Calculated properties

crystal  symmetry  system  theory  remark  result
TaWS₂Se₂  P3m1  ε_biax = +0.5% in the (0001) plane  PBE+D3(BJ)  -  E_strain 0.663 meV/atom; mean biaxial stress (tension positive) 1.230 GPa
CoRu  Pm3̄m  -  WC  -  net magnetization 0.83 μB per atom
PbZnO2  P4/nmm  -  rev-vdW-DF2  -  m_e* 0.25 m_0
WHfTe4  -  sheet  HSE06  doubtful: the step to a band edge, which was taken from another method's bands, may not hold here  E_vac − E_CBM 5.35 eV